First-principles data

Cs2Nb3F9 [C2/m] by r2SCAN+rVV10 -> V/N 18.7 Å³/atom
B6 Mo1 O12 [#148] by r²SCAN -> mean surface energy of the equilibrium morphology 0.54 J/m², Wulff area ratio A$_{hkl}$/A$_{total}$ for the dominant form 63 %, equilibrium morphology flatness 1, Wulff shape elongation 1.04, equilibrium crystal shape (ECS) sphericity Ψ 0.89, 5 nm particle formation energy -2.325 eV per atom
B3 N3 Na2 Se4 Sn3 [#150] by HSE -> calculated lowest direct bandgap 0.67 eV
Al2 Cd1 N4 Sn1 [#7] by DD-RSH-CAM with spin-orbit coupling -> calculated band gap E$_{g}$ 3.03 eV
Na2 O8 P2 Si1 [#147], compare: mixture by LDA -> calculated E$_{g}$ (LDA) 5.19 eV
B1 S1 [#12] by rev-vdW-DF2 -> D$_{calc}$ 2.53 g/cm^3, E$_{compound}$ − E$_{competing}$ phases -62 meV/atom
Co2 Pa1 Si2 [#139], (102) surface plane by r²SCAN -> work function φ 4.45 eV
AgCu3I4 [P-43m] by r²SCAN -> ΔE$_{f}$ -0.21 eV per atom